First-principles data

Al1 Ga4 Rh1 (No. 140), iron substituting for aluminum, dopant: Fe, 25% by LDA (VWN) -> density of states within about 0.4 eV of the Fermi energy 0.434 states/eV per atom, spin polarisation in the vicinity of the Fermi level -10.20 %, total spin moment per cell 2.281 Bohr magnetons, largest atomic spin magnetic moment 2.352 Bohr magnetons
B1 Pt2 Yb1 (No. 180), neutral ytterbium vacancy, 36 atoms/cell by r2SCAN (remark: doubtful: the average over energy may be far from the value at the Fermi level itself, and can even change the other way) -> density of states within about 0.4 eV of the Fermi energy 3.401 states/eV per atom
Pd1 Pt1 Sb2 (No. 164) by rMS-RPBEl -> density of states within about 0.4 eV of the Fermi energy 0.495 states/eV per atom
BaMgPt2Al (I-4m2), Fe substituting for Pt, 1 in 10 by r2SCAN -> density of states within about 0.4 eV of the Fermi energy 0.459 states/eV per atom, spin polarisation in the vicinity of the Fermi level -4.13 %, total spin moment per cell 2.78 Bohr magnetons, largest atomic spin magnetic moment 2.957 Bohr magnetons
Co2Pd3Ni3 (Cm), Pt substituting for Pd (next to 2 Co, 5 Ni and 5 Pd), 1 in 9 by HSE06 -> density of states within about 0.4 eV of the Fermi energy 0.287 states/eV per atom, spin polarisation in the vicinity of the Fermi level -26.62 %, total spin moment per cell 25.09 Bohr magnetons, largest atomic spin magnetic moment 2.297 Bohr magnetons
Ta5Nb3N6 (C2/m) by r2SCAN -> density of states within about 0.4 eV of the Fermi energy 0.327 states/eV per atom, arithmetic mean of the Voigt and Reuss shear moduli 167.5 GPa, modulus of elasticity (Hill average) 427.6 GPa, Γ-point frequency of the computational cell's topmost phonon branch 628.0 1/cm, ΔE_mix vs. I4/mmm Nb₄N₃ and I4/mmm Ta₄N₃ 9.036 meV per atom, VRH Poisson's ratio 0.276
CrAu8 (I4/mmm), Pd substituting for Au (next to 10 Au and 2 Cr), 1 in 24 by PBEsol -> density of states within about 0.4 eV of the Fermi energy 0.419 states/eV per atom, spin polarisation in the vicinity of the Fermi level 21.31 %, largest atomic spin magnetic moment 3.714 Bohr magnetons
Fe1 Hf5 Sb2 (No. 15), molybdenum substituting for iron, 1 of 4 replaced by r2SCAN -> density of states within about 0.4 eV of the Fermi energy 0.823 states/eV per atom